Relaxed structures from a DFT study of these cases:
- tricarbonyl(trimethylenemethane)ruthenium adsorbed on a full inhibitor layer of (dimethylamino)trimethylsilane (bound by SiMe3(NMe2) + H* → SiC3H9* + C2H7N; 3.3 per nm²) on Si0.5Ge0.5(100), with OH on each dimer's Si and H on its Ge, on alternate sides of the row
- the reaction Ge-H* + Ru(tmm)(CO)3 → Ge-Ru(CO)3(tmm·H)* (Ru(tmm)(CO)3 = tricarbonyl(trimethylenemethane)ruthenium) at a full inhibitor layer of (dimethylamino)trimethylsilane (bound by SiMe3(NMe2) + H* → SiC3H9* + C2H7N; 3.3 per nm²) on Si0.5Ge0.5(100), with OH on each dimer's Si and H on its Ge, on alternate sides of the row
- the reaction Ru(tmm)(CO)3 → Ru(tmm)(CO)2* + CO (Ru(tmm)(CO)3 = tricarbonyl(trimethylenemethane)ruthenium) at a full inhibitor layer of (dimethylamino)trimethylsilane (bound by SiMe3(NMe2) + H* → SiC3H9* + C2H7N; 3.3 per nm²) on Si0.5Ge0.5(100), with OH on each dimer's Si and H on its Ge, on alternate sides of the row
- tricarbonyl(trimethylenemethane)ruthenium adsorbed on a full inhibitor layer of (dimethylamino)trimethylsilane (bound by SiMe3(NMe2) + H* → SiC3H9* + C2H7N; 3.3 per nm²), less one molecule per cell, on Si0.5Ge0.5(100), with OH on each dimer's Si and H on its Ge, on alternate sides of the row
- the reaction Ge-H* + Ru(tmm)(CO)3 → Ge-Ru(CO)3(tmm·H)* (Ru(tmm)(CO)3 = tricarbonyl(trimethylenemethane)ruthenium) at a full inhibitor layer of (dimethylamino)trimethylsilane (bound by SiMe3(NMe2) + H* → SiC3H9* + C2H7N; 3.3 per nm²), less one molecule per cell, on Si0.5Ge0.5(100), with OH on each dimer's Si and H on its Ge, on alternate sides of the row
- the reaction O-H* + Ru(tmm)(CO)3 → O-Ru(CO)3(tmm·H)* (Ru(tmm)(CO)3 = tricarbonyl(trimethylenemethane)ruthenium) at a full inhibitor layer of (dimethylamino)trimethylsilane (bound by SiMe3(NMe2) + H* → SiC3H9* + C2H7N; 3.3 per nm²), less one molecule per cell, on Si0.5Ge0.5(100), with OH on each dimer's Si and H on its Ge, on alternate sides of the row
- the reaction Ru(tmm)(CO)3 → Ru(tmm)(CO)2* + CO (Ru(tmm)(CO)3 = tricarbonyl(trimethylenemethane)ruthenium) at a full inhibitor layer of (dimethylamino)trimethylsilane (bound by SiMe3(NMe2) + H* → SiC3H9* + C2H7N; 3.3 per nm²), less one molecule per cell, on Si0.5Ge0.5(100), with OH on each dimer's Si and H on its Ge, on alternate sides of the row

They can include metastable forms and reference structures, such as a clean host or a free molecule. Learned potentials proposed many of the starting structures, and made any amorphous part.

A slab (C19Ge28H62O7RuSi32), relaxed in r2SCAN+rVV10 with the first 32 atoms held:
149
Lattice="11.0667 0 0 0 11.0667 0 0 0 32.5" pbc="T T F"
H 3.598 0.842 6.015
H 9.121 0.841 6.005
H 4.704 1.916 6.021
H 10.257 1.954 6.036
H 0.807 3.582 6.037
H 6.372 3.599 6.016
H 1.93 4.685 6.029
H 7.483 4.721 6.046
H 9.133 6.326 6.044
H 3.584 6.371 6
H 4.724 7.489 6.036
H 10.237 7.505 6.044
H 0.831 9.102 6.049
H 6.342 9.119 6.042
H 1.928 10.234 6.016
H 7.467 10.225 6.018
Ge 2.767 0 6.959
Ge 8.3 0 6.959
Si 0 2.767 6.959
Ge 5.533 2.767 6.959
Ge 2.767 5.533 6.959
Si 8.3 5.533 6.959
Si 0 8.3 6.959
Si 5.533 8.3 6.959
Si 1.383 1.383 8.343
Ge 6.917 1.383 8.343
Si 4.15 4.15 8.343
Ge 9.683 4.15 8.343
Si 1.383 6.917 8.343
Si 6.917 6.917 8.343
Ge 4.15 9.683 8.343
Ge 9.683 9.683 8.343
Si 2.723 2.808 9.67
Si 0.046 5.515 9.702
Ge 5.538 5.529 9.729
Ge 2.756 8.276 9.738
Si 8.256 8.305 9.683
Si 5.547 11.049 9.714
Ge 0.003 0.042 9.768
Ge 8.333 2.741 9.784
Ge 4.112 1.387 10.983
Ge 9.657 6.903 10.984
Si 1.366 4.128 11.126
Si 6.943 4.157 11.072
Si 1.406 9.692 11.064
Si 9.711 1.403 11.226
Ge 4.16 6.922 11.221
Ge 6.906 9.668 11.161
Ge 5.531 2.768 12.371
Si 8.285 5.547 12.372
Ge 11.052 8.316 12.366
Si 2.777 11.055 12.365
Si 0.035 2.771 12.569
Ge 2.722 5.489 12.606
Si 5.54 8.311 12.633
Ge 8.334 11.062 12.626
Si 1.436 1.283 13.809
Si 6.968 6.841 13.848
Ge 6.813 1.413 13.943
Ge 4.224 4.093 13.942
Ge 9.665 4.256 13.867
Ge 1.273 6.96 13.935
Si 9.779 9.623 13.899
Si 4.111 9.783 13.851
Ge 3.238 2.188 15.095
Ge 7.785 3.319 15.094
Si 6.089 5.044 15.127
Ge 8.782 7.804 15.081
Ge 2.274 8.865 15.064
Si 0.539 10.555 15.074
Si 4.983 0.464 15.183
Si 10.513 6.07 15.208
H 8.514 0.337 16.016
H 10.879 2.669 16.136
H 2.923 5.961 16.102
H 5.2 8.254 16.298
H 2.772 2.546 16.514
H 8.351 8.211 16.498
H 2.597 8.594 16.539
H 8.127 3.057 16.566
O 5.326 0.066 16.739
O 5.842 5.327 16.724
O 0.304 10.848 16.674
O 10.837 5.697 16.771
C 8.636 0.297 17.103
C 10.842 2.491 17.215
C 3.083 5.805 17.172
H 2.847 4.759 17.385
C 5.247 8.005 17.362
H 8.386 10.347 17.418
H 7.9 0.975 17.53
Si 10.375 0.734 17.593
H 0.768 2.721 17.613
H 10.137 3.206 17.633
Si 4.824 6.224 17.669
H 2.354 6.427 17.693
H 6.262 8.23 17.698
H 10.517 8.592 17.85
H 2.526 0.527 17.918
H 6.197 2.729 17.903
H 4.456 2.977 17.887
H 4.564 8.682 17.876
H 8.095 6.78 18.181
Si 4.986 0.582 18.279
H 8.276 5.034 18.289
Si 10.498 6.157 18.327
C 5.26 2.421 18.374
H 1.017 8.089 18.462
C 11.008 7.932 18.57
C 3.214 0.178 18.692
C 8.672 5.984 18.654
H 3.046 10.171 18.812
H 1.401 4.949 19.297
H 7.138 0.051 19.441
C 10.676 0.338 19.399
H 5.297 2.741 19.417
O 8.376 2.703 19.463
C 0.344 5.066 19.538
C 5.088 5.811 19.468
H 6.052 9.724 19.47
H 0.523 10.82 19.516
C 6.094 10.812 19.529
H 2.935 0.665 19.632
H 10.966 4.072 19.603
H 10.723 8.269 19.571
H 4.619 4.866 19.743
H 6.15 5.751 19.71
H 8.489 6.034 19.732
H 9.851 10.829 19.824
H 10.789 1.255 19.985
H 4.648 6.596 20.092
H 5.75 0.035 20.527
C 8.02 2.863 20.539
H 0.277 5.523 20.531
O 4.554 2.432 22.072
H 8.833 0.493 22.227
C 5.669 2.677 22.171
Ru 7.536 3.03 22.374
C 7.408 4.939 22.432
H 10.329 2.435 22.465
O 7.367 6.081 22.495
C 8.162 0.954 22.942
C 9.624 2.858 23.171
H 7.349 0.335 23.301
H 9.959 3.735 23.711
C 8.662 1.996 23.784
C 7.676 2.658 24.581
H 6.854 2.078 24.979
H 7.968 3.529 25.155

A slab (C19Ge28H62O7RuSi32), relaxed in r2SCAN+rVV10 with the first 32 atoms held:
149
Lattice="11.0667 0 0 0 11.0667 0 0 0 32.5" pbc="T T F"
H 3.598 0.842 6.015
H 9.121 0.841 6.005
H 4.704 1.916 6.021
H 10.257 1.954 6.036
H 0.807 3.582 6.037
H 6.372 3.599 6.016
H 1.93 4.685 6.029
H 7.483 4.721 6.046
H 9.133 6.326 6.044
H 3.584 6.371 6
H 4.724 7.489 6.036
H 10.237 7.505 6.044
H 0.831 9.102 6.049
H 6.342 9.119 6.042
H 1.928 10.234 6.016
H 7.467 10.225 6.018
Ge 2.767 0 6.959
Ge 8.3 0 6.959
Si 0 2.767 6.959
Ge 5.533 2.767 6.959
Ge 2.767 5.533 6.959
Si 8.3 5.533 6.959
Si 0 8.3 6.959
Si 5.533 8.3 6.959
Si 1.383 1.383 8.343
Ge 6.917 1.383 8.343
Si 4.15 4.15 8.343
Ge 9.683 4.15 8.343
Si 1.383 6.917 8.343
Si 6.917 6.917 8.343
Ge 4.15 9.683 8.343
Ge 9.683 9.683 8.343
Si 2.722 2.809 9.67
Si 0.045 5.517 9.702
Ge 5.539 5.53 9.729
Ge 2.756 8.276 9.738
Si 8.256 8.304 9.684
Si 5.547 11.048 9.713
Ge 0.003 0.042 9.767
Ge 8.333 2.741 9.784
Ge 4.113 1.387 10.98
Ge 9.656 6.903 10.987
Si 1.366 4.13 11.125
Si 6.944 4.158 11.072
Si 1.406 9.694 11.063
Si 9.712 1.403 11.225
Ge 4.162 6.922 11.221
Ge 6.904 9.665 11.161
Ge 5.532 2.769 12.367
Si 8.285 5.546 12.377
Ge 11.051 8.32 12.365
Si 2.778 11.056 12.363
Si 0.034 2.774 12.568
Ge 2.724 5.491 12.604
Si 5.539 8.309 12.638
Ge 8.333 11.06 12.621
Si 1.438 1.29 13.803
Ge 6.814 1.409 13.934
Ge 4.224 4.092 13.938
Ge 9.665 4.253 13.872
Si 6.969 6.839 13.856
Ge 1.274 6.964 13.931
Si 9.776 9.626 13.9
Si 4.108 9.784 13.853
Ge 3.237 2.19 15.095
Ge 7.785 3.307 15.097
Si 6.091 5.033 15.127
Ge 8.787 7.804 15.086
Ge 2.264 8.872 15.064
Si 0.533 10.57 15.068
Si 4.987 0.469 15.177
Si 10.523 6.069 15.208
H 2.922 5.908 16.099
H 8.432 0.326 16.227
H 10.738 2.718 16.201
H 5.148 8.224 16.205
H 2.769 2.55 16.514
H 8.359 8.223 16.5
H 2.582 8.597 16.538
H 8.111 3.028 16.571
O 5.356 0.083 16.728
O 5.836 5.302 16.725
O 0.304 10.88 16.662
O 10.868 5.693 16.764
C 3.08 5.803 17.176
C 8.652 0.285 17.298
C 10.797 2.512 17.273
C 5.252 8 17.271
H 2.834 4.772 17.44
H 6.289 8.211 17.541
H 0.738 2.777 17.601
Si 4.825 6.234 17.646
H 8.424 10.339 17.64
Si 10.42 0.734 17.652
H 2.358 6.458 17.664
H 7.958 0.968 17.79
H 10.096 3.189 17.764
H 10.49 8.582 17.779
H 4.613 8.701 17.807
H 2.517 0.504 17.884
H 4.463 2.94 17.906
H 6.193 2.697 18.097
H 8.083 6.633 18.057
Si 4.973 0.532 18.279
H 8.346 4.917 18.334
Si 10.506 6.155 18.317
C 5.214 2.37 18.456
C 10.947 7.95 18.545
H 0.958 8.13 18.507
C 3.198 0.098 18.634
C 8.685 5.916 18.618
H 3.027 10.085 18.673
H 6.377 9.728 19.173
C 10.856 0.343 19.431
H 1.466 5.125 19.361
H 5.132 2.642 19.512
C 5.111 5.889 19.453
H 10.586 8.298 19.517
H 0.464 10.555 19.476
C 6.076 10.721 19.507
H 2.913 0.511 19.607
H 0.047 4.098 19.594
C 0.392 5.132 19.552
H 6.981 0.225 19.723
H 4.85 4.864 19.719
H 6.153 6.064 19.726
H 8.47 6.051 19.682
H 0.295 1.185 19.912
H 9.971 0.092 20.019
H 8.933 2.239 20.027
H 7.431 3.3 19.971
H 4.49 6.561 20.054
H 5.533 10.602 20.449
C 8.263 2.914 20.545
H 0.234 5.566 20.545
C 8.78 3.705 21.619
H 6.955 4.863 21.801
H 10.473 2.388 21.946
O 4.707 1.909 22.07
C 5.827 2.014 22.287
C 7.799 4.452 22.341
O 8.46 10.35 22.26
C 8.16 0.379 22.399
C 9.772 3.062 22.422
Ru 7.699 2.223 22.602
H 8.101 4.983 23.236
H 10.122 3.56 23.318
C 7.618 2.217 24.514
O 7.597 2.25 25.657

A slab (C12Ge28H56O4Si32), relaxed in r2SCAN+rVV10 with the first 32 atoms held:
132
Lattice="11.0667 0 0 0 11.0667 0 0 0 27.5" pbc="T T F"
H 3.598 0.842 6.015
H 9.121 0.841 6.005
H 4.704 1.916 6.021
H 10.257 1.954 6.036
H 0.807 3.582 6.037
H 6.372 3.599 6.016
H 1.93 4.685 6.029
H 7.483 4.721 6.046
H 9.133 6.326 6.044
H 3.584 6.371 6
H 4.724 7.489 6.036
H 10.237 7.505 6.044
H 0.831 9.102 6.049
H 6.342 9.119 6.042
H 1.928 10.234 6.016
H 7.467 10.225 6.018
Ge 2.767 0 6.959
Ge 8.3 0 6.959
Si 0 2.767 6.959
Ge 5.533 2.767 6.959
Ge 2.767 5.533 6.959
Si 8.3 5.533 6.959
Si 0 8.3 6.959
Si 5.533 8.3 6.959
Si 1.383 1.383 8.343
Ge 6.917 1.383 8.343
Si 4.15 4.15 8.343
Ge 9.683 4.15 8.343
Si 1.383 6.917 8.343
Si 6.917 6.917 8.343
Ge 4.15 9.683 8.343
Ge 9.683 9.683 8.343
Si 2.722 2.808 9.669
Si 0.046 5.516 9.702
Ge 5.538 5.531 9.728
Ge 2.756 8.278 9.74
Si 8.255 8.305 9.683
Si 5.546 11.049 9.713
Ge 0.004 0.042 9.768
Ge 8.334 2.74 9.784
Ge 4.11 1.385 10.981
Ge 9.657 6.905 10.984
Si 1.365 4.128 11.125
Si 6.943 4.157 11.068
Si 1.407 9.696 11.068
Si 9.714 1.401 11.227
Ge 4.162 6.924 11.221
Ge 6.905 9.666 11.162
Ge 5.531 2.768 12.362
Si 8.285 5.547 12.369
Ge 11.049 8.321 12.367
Si 2.778 11.059 12.372
Si 0.037 2.77 12.57
Ge 2.724 5.491 12.601
Si 5.54 8.312 12.638
Ge 8.335 11.058 12.625
Si 1.439 1.289 13.819
Si 6.972 6.84 13.848
Ge 6.812 1.41 13.931
Ge 4.226 4.093 13.933
Ge 9.663 4.253 13.862
Ge 1.274 6.962 13.928
Si 9.778 9.624 13.908
Si 4.111 9.786 13.86
Ge 3.245 2.195 15.102
Ge 7.78 3.313 15.086
Si 6.092 5.037 15.118
Ge 8.789 7.795 15.087
Ge 2.266 8.867 15.064
Si 0.537 10.562 15.083
Si 4.99 0.473 15.186
Si 10.523 6.062 15.201
H 8.461 0.328 16.082
H 10.747 2.692 16.089
H 2.931 5.919 16.053
H 5.211 8.209 16.134
H 2.806 2.564 16.528
H 8.36 8.186 16.51
H 2.577 8.59 16.539
H 8.102 3.044 16.561
O 5.357 0.099 16.741
O 5.84 5.312 16.716
O 0.305 10.861 16.682
O 10.866 5.68 16.755
C 3.086 5.817 17.131
C 8.632 0.288 17.162
C 10.792 2.514 17.167
C 5.257 8.021 17.211
H 2.855 4.781 17.393
H 0.737 2.765 17.495
H 6.274 8.258 17.534
H 8.404 10.336 17.486
Si 10.378 0.756 17.591
H 7.904 0.958 17.618
H 10.104 3.22 17.631
Si 4.824 6.262 17.613
H 2.351 6.46 17.616
H 4.579 8.73 17.684
H 2.53 0.641 17.942
H 4.669 2.964 17.915
H 10.341 8.538 17.912
H 8.065 6.405 18.02
Si 4.992 0.524 18.301
H 6.346 2.624 18.316
Si 10.514 6.092 18.322
H 0.901 8.122 18.428
C 5.314 2.344 18.542
H 8.417 4.749 18.486
C 3.201 0.143 18.645
C 10.911 7.893 18.585
H 2.982 10.14 18.591
C 8.706 5.79 18.654
H 1.52 5.12 19.334
C 10.683 0.469 19.404
C 5.077 5.943 19.427
H 7.102 10.854 19.431
H 0.154 4.018 19.519
C 0.447 5.069 19.52
H 5.898 9.564 19.456
C 6.037 10.643 19.524
H 5.122 2.61 19.585
H 10.659 8.176 19.611
H 2.942 0.48 19.653
H 0.595 0.838 19.713
H 4.835 4.914 19.694
H 8.481 6.032 19.696
H 6.104 6.141 19.734
H 10.621 10.48 19.666
H 9.926 1.004 19.985
H 4.421 6.601 20.004
H 0.269 5.457 20.527
H 5.728 10.949 20.528

A slab (C16Ge28H54O7RuSi31), relaxed in r2SCAN+rVV10 with the first 32 atoms held:
137
Lattice="11.0667 0 0 0 11.0667 0 0 0 30" pbc="T T F"
H 3.598 0.842 6.015
H 9.121 0.841 6.005
H 4.704 1.916 6.021
H 10.257 1.954 6.036
H 0.807 3.582 6.037
H 6.372 3.599 6.016
H 1.93 4.685 6.029
H 7.483 4.721 6.046
H 9.133 6.326 6.044
H 3.584 6.371 6
H 4.724 7.489 6.036
H 10.237 7.505 6.044
H 0.831 9.102 6.049
H 6.342 9.119 6.042
H 1.928 10.234 6.016
H 7.467 10.225 6.018
Ge 2.767 0 6.959
Ge 8.3 0 6.959
Si 0 2.767 6.959
Ge 5.533 2.767 6.959
Ge 2.767 5.533 6.959
Si 8.3 5.533 6.959
Si 0 8.3 6.959
Si 5.533 8.3 6.959
Si 1.383 1.383 8.343
Ge 6.917 1.383 8.343
Si 4.15 4.15 8.343
Ge 9.683 4.15 8.343
Si 1.383 6.917 8.343
Si 6.917 6.917 8.343
Ge 4.15 9.683 8.343
Ge 9.683 9.683 8.343
Si 2.72 2.809 9.67
Si 0.046 5.515 9.705
Ge 5.539 5.531 9.724
Ge 2.756 8.276 9.741
Si 8.257 8.302 9.683
Si 5.546 11.049 9.715
Ge 0.003 0.043 9.763
Ge 8.334 2.741 9.786
Ge 4.109 1.39 10.982
Ge 9.655 6.902 10.99
Si 1.365 4.126 11.131
Si 6.944 4.164 11.069
Si 1.401 9.695 11.062
Si 9.721 1.403 11.225
Ge 4.162 6.915 11.219
Ge 6.908 9.663 11.159
Ge 5.525 2.783 12.361
Si 8.285 5.545 12.383
Ge 11.048 8.32 12.367
Si 2.768 11.06 12.363
Si 0.039 2.77 12.583
Ge 2.725 5.486 12.609
Si 5.544 8.3 12.63
Ge 8.346 11.056 12.612
Si 1.442 1.284 13.83
Si 4.099 9.767 13.825
Ge 6.826 1.416 13.897
Ge 9.663 4.253 13.883
Si 6.971 6.838 13.863
Ge 1.276 6.964 13.925
Si 9.78 9.626 13.908
Ge 4.224 4.093 13.957
Si 5.005 0.45 15.107
Ge 3.264 2.171 15.115
Ge 7.774 3.301 15.098
Si 6.091 5.038 15.145
Ge 8.79 7.803 15.094
Ge 2.272 8.862 15.067
Si 0.532 10.56 15.094
Si 10.53 6.072 15.21
H 10.665 2.657 16.087
H 2.944 5.937 16.181
H 5.283 8.267 16.201
H 8.319 0.361 16.473
H 8.365 8.213 16.512
H 2.625 8.536 16.517
H 2.862 2.481 16.573
H 8.08 2.985 16.57
O 5.381 11.009 16.634
O 5.85 5.312 16.745
O 0.267 10.869 16.68
O 10.891 5.705 16.767
C 10.786 2.528 17.166
H 5.531 0.606 17.319
C 3.135 5.851 17.255
C 5.334 8.048 17.271
H 0.743 2.821 17.412
C 8.668 0.281 17.506
H 2.919 4.817 17.541
H 10.11 3.237 17.644
H 6.353 8.272 17.599
Si 10.454 0.775 17.681
Si 4.891 6.297 17.676
H 2.416 6.499 17.757
H 4.672 8.759 17.765
H 8.52 10.312 17.823
H 4.737 2.609 17.896
H 8.059 6.354 17.945
H 10.363 8.561 17.858
H 8.017 0.907 18.122
Si 10.507 6.125 18.325
O 2.708 10.364 18.381
H 6.449 2.458 18.546
H 8.447 4.736 18.505
H 0.878 8.159 18.508
C 8.7 5.793 18.627
C 10.879 7.931 18.586
C 5.384 2.429 18.749
C 3.475 10.918 19.019
C 11.001 0.542 19.448
H 2.85 2.855 19.42
H 1.507 5.238 19.424
H 0.202 4.05 19.491
C 0.43 5.115 19.545
C 5.234 6.003 19.491
H 0.914 0.989 19.632
H 6.085 5.337 19.632
H 8.433 6.085 19.647
H 10.544 8.234 19.582
H 11.052 10.555 19.723
C 4.928 2.859 20.034
H 4.378 5.563 20.004
H 5.473 6.949 19.984
O 6.989 9.856 20.025
C 6.133 10.614 20.044
H 10.285 1.029 20.117
Ru 4.684 0.798 20.163
C 3.525 2.713 20.257
H 0.172 5.456 20.553
H 6.843 2.49 20.977
C 5.771 2.507 21.131
H 3.121 2.934 21.237
C 3.976 0.072 21.776
H 5.437 2.721 22.138
O 3.545 10.742 22.758

A slab (C16Ge28H54O7RuSi31), relaxed in r2SCAN+rVV10 with the first 32 atoms held:
137
Lattice="11.0667 0 0 0 11.0667 0 0 0 30" pbc="T T F"
H 3.598 0.842 6.015
H 9.121 0.841 6.005
H 4.704 1.916 6.021
H 10.257 1.954 6.036
H 0.807 3.582 6.037
H 6.372 3.599 6.016
H 1.93 4.685 6.029
H 7.483 4.721 6.046
H 9.133 6.326 6.044
H 3.584 6.371 6
H 4.724 7.489 6.036
H 10.237 7.505 6.044
H 0.831 9.102 6.049
H 6.342 9.119 6.042
H 1.928 10.234 6.016
H 7.467 10.225 6.018
Ge 2.767 0 6.959
Ge 8.3 0 6.959
Si 0 2.767 6.959
Ge 5.533 2.767 6.959
Ge 2.767 5.533 6.959
Si 8.3 5.533 6.959
Si 0 8.3 6.959
Si 5.533 8.3 6.959
Si 1.383 1.383 8.343
Ge 6.917 1.383 8.343
Si 4.15 4.15 8.343
Ge 9.683 4.15 8.343
Si 1.383 6.917 8.343
Si 6.917 6.917 8.343
Ge 4.15 9.683 8.343
Ge 9.683 9.683 8.343
Si 2.72 2.811 9.671
Si 0.047 5.516 9.706
Ge 5.537 5.53 9.724
Ge 2.755 8.275 9.742
Si 8.259 8.302 9.683
Si 5.545 11.05 9.714
Ge 0.003 0.042 9.763
Ge 8.335 2.74 9.787
Ge 4.107 1.388 10.981
Ge 9.66 6.905 10.991
Si 1.366 4.13 11.134
Si 6.942 4.164 11.067
Si 1.399 9.695 11.063
Si 9.725 1.405 11.225
Ge 4.157 6.909 11.22
Ge 6.906 9.663 11.156
Ge 5.521 2.784 12.36
Si 8.285 5.548 12.374
Ge 11.053 8.321 12.377
Si 2.762 11.062 12.363
Si 0.043 2.772 12.586
Ge 2.723 5.483 12.623
Si 5.539 8.298 12.621
Ge 8.349 11.055 12.607
Si 1.449 1.29 13.84
Si 6.966 6.839 13.848
Si 4.096 9.766 13.815
Ge 6.833 1.421 13.888
Ge 9.661 4.257 13.873
Ge 1.276 6.969 13.949
Si 9.776 9.627 13.912
Ge 4.22 4.076 13.967
Si 5.025 0.432 15.095
Ge 3.278 2.149 15.14
Ge 7.775 3.309 15.092
Si 6.087 5.042 15.131
Ge 8.771 7.807 15.093
Ge 2.276 8.879 15.083
Si 0.528 10.567 15.096
Si 10.512 6.075 15.214
H 3.001 6.018 16.049
H 10.67 2.663 16.066
H 8.357 0.358 16.449
H 8.325 8.214 16.509
H 2.879 2.453 16.595
H 8.097 2.996 16.558
H 5.303 8.31 16.553
H 2.641 8.617 16.551
O 5.439 10.995 16.624
O 5.86 5.352 16.719
O 0.262 10.867 16.69
O 10.853 5.701 16.77
H 6.318 0.194 16.916
C 10.786 2.539 17.147
C 3.098 5.822 17.121
H 2.828 4.775 17.286
H 0.742 2.828 17.4
C 8.653 0.313 17.504
H 10.109 3.25 17.619
H 2.357 6.445 17.622
C 5.293 7.96 17.588
Si 10.455 0.794 17.675
Si 4.824 6.171 17.713
O 5.539 2.649 17.888
H 10.35 8.558 17.879
H 8.492 10.359 17.86
H 8.048 6.35 17.986
H 6.297 8.114 17.994
H 8.015 0.994 18.077
H 4.608 8.603 18.14
Si 10.502 6.117 18.338
H 0.886 8.144 18.472
H 8.44 4.738 18.562
C 10.888 7.924 18.588
H 3.828 10.562 18.566
C 8.697 5.796 18.667
C 5.234 2.166 18.88
H 6.219 10.345 19.104
H 1.523 5.168 19.334
C 11.008 0.567 19.435
H 0.177 4.046 19.515
C 0.452 5.101 19.523
C 5.02 5.59 19.472
H 0.943 0.979 19.575
H 4.525 4.634 19.649
H 10.594 8.225 19.598
C 3.627 10.671 19.625
H 6.071 5.484 19.748
H 8.447 6.097 19.689
H 11.021 10.583 19.73
H 2.59 10.63 19.931
H 10.338 1.102 20.114
H 4.57 6.323 20.148
C 5.979 10.508 20.146
Ru 4.786 1.301 20.523
H 0.277 5.471 20.538
C 4.63 10.294 20.571
H 6.781 10.353 20.858
C 3.289 2.387 21.011
O 2.374 3.003 21.317
C 6.084 2.224 21.583
C 4.358 10.668 21.925
O 6.879 2.752 22.215
H 3.333 10.641 22.276
H 5.123 10.511 22.674

A slab (C16Ge28H54O7RuSi31), relaxed in r2SCAN+rVV10 with the first 32 atoms held:
137
Lattice="11.0667 0 0 0 11.0667 0 0 0 30" pbc="T T F"
H 3.598 0.842 6.015
H 9.121 0.841 6.005
H 4.704 1.916 6.021
H 10.257 1.954 6.036
H 0.807 3.582 6.037
H 6.372 3.599 6.016
H 1.93 4.685 6.029
H 7.483 4.721 6.046
H 9.133 6.326 6.044
H 3.584 6.371 6
H 4.724 7.489 6.036
H 10.237 7.505 6.044
H 0.831 9.102 6.049
H 6.342 9.119 6.042
H 1.928 10.234 6.016
H 7.467 10.225 6.018
Ge 2.767 0 6.959
Ge 8.3 0 6.959
Si 0 2.767 6.959
Ge 5.533 2.767 6.959
Ge 2.767 5.533 6.959
Si 8.3 5.533 6.959
Si 0 8.3 6.959
Si 5.533 8.3 6.959
Si 1.383 1.383 8.343
Ge 6.917 1.383 8.343
Si 4.15 4.15 8.343
Ge 9.683 4.15 8.343
Si 1.383 6.917 8.343
Si 6.917 6.917 8.343
Ge 4.15 9.683 8.343
Ge 9.683 9.683 8.343
Si 2.72 2.811 9.67
Si 0.047 5.515 9.704
Ge 5.538 5.528 9.723
Ge 2.755 8.276 9.741
Si 8.259 8.301 9.683
Si 5.546 11.05 9.713
Ge 0.002 0.043 9.764
Ge 8.335 2.741 9.786
Ge 4.111 1.39 10.979
Ge 9.66 6.902 10.99
Si 1.364 4.129 11.132
Si 6.943 4.162 11.068
Si 1.399 9.695 11.062
Si 9.723 1.405 11.226
Ge 4.157 6.909 11.217
Ge 6.909 9.665 11.154
Ge 5.527 2.78 12.361
Si 8.288 5.543 12.377
Ge 11.05 8.321 12.374
Si 2.765 11.065 12.357
Si 0.039 2.774 12.586
Ge 2.722 5.483 12.617
Si 5.542 8.297 12.614
Ge 8.345 11.058 12.61
Si 1.45 1.293 13.831
Si 6.972 6.842 13.843
Si 4.101 9.764 13.806
Ge 6.832 1.42 13.898
Ge 9.656 4.251 13.886
Ge 1.27 6.961 13.941
Si 9.776 9.629 13.908
Ge 4.223 4.082 13.959
Si 5.021 0.435 15.092
Ge 3.279 2.156 15.127
Ge 7.77 3.301 15.112
Si 6.09 5.05 15.124
Ge 8.773 7.813 15.095
Ge 2.271 8.875 15.06
Si 0.532 10.571 15.083
Si 10.509 6.073 15.218
H 10.65 2.632 16.119
H 2.979 6.009 16.082
H 8.32 8.236 16.503
H 2.628 8.614 16.532
O 5.499 0.025 16.628
H 2.889 2.459 16.585
H 8.069 2.976 16.582
H 5.199 8.286 16.594
H 8.361 0.211 16.674
O 5.852 5.376 16.712
O 0.299 10.862 16.675
O 10.854 5.695 16.771
H 5.121 10.291 17.01
C 3.086 5.797 17.15
C 10.79 2.52 17.198
H 2.823 4.747 17.298
H 0.732 2.866 17.432
C 5.208 7.973 17.644
C 8.753 0.241 17.695
Si 10.541 0.76 17.735
H 10.082 3.193 17.681
Si 4.812 6.149 17.733
H 2.344 6.407 17.666
H 10.479 8.557 17.848
H 6.2 8.188 18.05
H 8.073 6.586 18.066
H 8.626 10.309 18.123
H 4.473 8.567 18.196
H 8.121 0.933 18.256
Si 10.497 6.121 18.336
H 8.344 4.876 18.382
H 4.884 1.769 18.456
H 0.96 8.091 18.539
C 8.677 5.883 18.642
C 10.95 7.91 18.592
H 6.211 10.859 19.074
H 1.44 4.953 19.261
C 0.227 0.515 19.418
H 1.299 0.725 19.376
C 4.311 1.639 19.366
C 5.066 5.486 19.448
H 3.424 2.255 19.472
H 4.923 4.402 19.46
C 0.388 5.053 19.53
H 11.028 4.053 19.616
H 10.609 8.237 19.579
H 8.46 6.037 19.703
H 6.069 5.693 19.823
H 0.1 10.562 19.784
C 4.341 0.365 20.015
C 5.602 10.756 19.963
H 10.844 1.197 20.146
O 8.095 2.847 20.146
H 4.345 5.922 20.145
H 0.342 5.514 20.521
H 5.726 9.843 20.533
C 7.141 2.364 20.56
Ru 5.556 1.535 21.233
C 3.679 0.311 21.282
H 2.779 0.895 21.427
H 3.763 10.475 21.876
C 4.837 3.084 22.095
O 4.365 3.997 22.599
C 6.371 0.764 22.781
O 6.839 0.263 23.697
